Computed values

orthorhombic praseodymium scandate by r²SCAN → formation energy -3.8 eV per atom
Na2HgGeTe4 (space group I-42m) by HSEsol → calculated least direct gap 0.50 eV, density 5.93 g/cm³, energy above competing phases 26 meV/atom
La₄PbTe₃ (space group I4/mmm) by r²SCAN → calculated band gap 0.0 eV
K6Co2O7 (space group P21/c), (11-2) surface by r²SCAN+U (remark: may be polar) → surface energy 0.5 J/m²
Sr6CuAg (space group P-31c) by phonons alone in r²SCAN, at 300 K → mean free path of electrons at 300 K in r2SCAN 8.2 nm
CDy₂O (space group I4₁/amd) by r²SCAN → formation energy -2.0 eV per atom
Bi₂Fe₄O₉ (space group Pbam) by r²SCAN → density 6.41 g/cm³, energy above competing phases -1 meV/atom, cohesive energy 4.81 eV/atom [measured: density = 6.51 g/cm³ (orthorhombic, ceramic)]
Hg6Si2O7 (space group C2/m), (010) surface by r²SCAN → ionization potential 5.9 eV